Computed values

Y2In (P63/mmc), (11-20) surface / r²SCAN (remark: on (11−20), next to Y) / r2SCAN activation energy for dissociation of adsorbed CH4 0.75 eV / ΔE‡_diss from CH4(g) (r²SCAN) 0.57 eV / E_ads(dissociated CH4, adjacent fragments, r2SCAN) -0.86 eV / transition-state energy ETS for dissociative adsorption of CH4 (r²SCAN) 0.57 eV
CoGaGe (P21/m), (20-1) surface, no spin / r²SCAN / workfunction 4.8 eV
Zr15TaO32 (P1) / PBE0 / volume 12 Å³/atom
ScPd5P (P4/mmm) / r²SCAN / heat of formation -0.8 eV atom⁻¹
Ca3Ga3N5 (P-1) / r²SCAN / mass per unit volume 4.37 g/cm3 / formation energy with respect to competing phases 35 meV/atom / cohesive energy (E_coh) 4.36 eV atom⁻¹
(NO2)8NbSb7F48 (Immm) / optB86b-vdW / volume 14 Å³/atom
Nb4PTe4 (Pbam, No. 55) / r²SCAN / heat of formation -0.7 eV atom⁻¹
Cu2As2O7 (C2/c, No. 15) / r²SCAN / mass per unit volume 4.67 g/cm3 / formation energy with respect to competing phases 2 meV/atom / cohesive energy (E_coh) 4.15 eV atom⁻¹ [experimental value: Cu2As2O7 (monoclinic): density = 4.67 g/cm³]
Y3Sn4 (Cmcm, No. 63) / r²SCAN / mass per unit volume 6.41 g/cm3 / formation energy with respect to competing phases 13 meV/atom / cohesive energy (E_coh) 4.38 eV atom⁻¹ / total DOS at the Fermi energy 0.32 per eV per atom
In3AlP4 (P-4m2, No. 115) / r²SCAN / mass per unit volume 4.23 g/cm3 / formation energy with respect to competing phases 13 meV/atom / cohesive energy (E_coh) 3.50 eV atom⁻¹
Ag2ZnGeTe4 (I-4) / r2SCAN+rVV10 / mass per unit volume 5.99 g/cm3 / formation energy with respect to competing phases -1 meV/atom / cohesive energy (E_coh) 2.94 eV atom⁻¹
(110) Hf2TiN3 surface (I4/mmm, No. 139) / PBEsol / surface energy σ 1.6 J/m2